Calculated properties

## FeAlTiO5 (Cmc21)
r2SCAN results
D_calc: 4.07 g/cc
decomposition energy ΔEd (compound minus competing phases): 43 meV atom⁻¹
cohesion energy: 6.16 eV per atom

## tetragonal Sr₃Sc₂O₆ (I4/mmm, #139)
AFQMC on cohesion (against r2SCAN) results
auxiliary-field quantum Monte Carlo correction to the cohesive energy: -0.14 eV per atom

## NaCdAs (P4/nmm)
r2SCAN+rVV10 results
half-Heusler (C1_b) relative energy E_rel: 9 meV atom⁻¹

## rhombohedral Li₄AgF₅ (R-3m, #166)
HSE06 results
theoretical VBM–CBM gap: 4.07 eV

## orthorhombic TaCoSi (Pnma, #62), (210)-oriented surface, ISPIN = 1
r2SCAN results
surface energy: 2.76 J m-2

## rhombohedral RbIrF₆ (R-3m, #166)
HSE06 results
theoretical minimum direct energy gap: 2.02 eV

## hexagonal HoMn₆Sn₆ (P6/mmm, #191)
r2SCAN results
D_calc: 8.02 g/cc
decomposition energy ΔEd (compound minus competing phases): 2 meV atom⁻¹
DOS at the Fermi level: 0.52 per eV per atom

## rock-salt MgSe (Fm-3m, #225)
diffusion Monte Carlo on cohesion (with LDA's fixed nodes) results
DMC cohesive energy: 3.54 eV per atom
measured: MgSe (phase not stated): cohesive energy 662 kJ/mol, or 3.43 eV per atom (heats of formation)

## Sr2SnO4 (P42/ncm), (100) surface
r2SCAN results
surface energy: 1.11 J m-2

## tetragonal Ra₂HBr₂F (P4/nmm, #129)
AFQMC on cohesion (against r2SCAN) results
auxiliary-field quantum Monte Carlo correction to the cohesive energy: 0.04 eV per atom

## pyrite-type MgTe₂ (Pa-3, #205)
r2SCAN+rVV10 results
B0: 44 GPa

## monoclinic Y₅Au₂ (C2/c, #15), (30-1)-oriented surface
r2SCAN results
surface energy: 1.16 J m-2